DFT results

According to r2SCAN+rVV10, aniline adsorbed on amorphous SiO2 with 4.1 OH per nm² (1.45 nm² cell) (remark: one patch of a glass that a learned potential made; the slab has a lower form) has a closest N···H contact, N of the molecule to H of the surface of 1.73 Å and a q_Bader of the adsorbed molecule of 0.11 e.

According to r2SCAN+rVV10, tetrakis(dimethylamido)hafnium adsorbed on a full inhibitor layer of bis(dimethylamino)dimethylsilane (bound by SiMe2(NMe2)2 + H* → SiC4H12N* + C2H7N; 1.4 per nm²) on native copper oxide modeled as Cu₂O(100) with 5.6 bridging OH nm⁻² (1.43 nm² supercell) has a closest N···H contact, N of the molecule to H of the surface of 2.07 Å, a height of the precursor Hf atom above the topmost heavy atom of the undisturbed layer of 1.2 Å and a q_Bader of the adsorbed molecule of 0.01 e.

According to r2SCAN+rVV10, (dimethylamino)trimethylsilane adsorbed on 4H-SiC(0001) with each outermost Si atom capped by a single OH (0.98 nm² supercell) (remark: on the hexagonally stacked one of this polytype's two terraces) has a closest N···H contact, N of the molecule to H of the surface of 2.00 Å and a q_Bader of the adsorbed molecule of 0.05 e.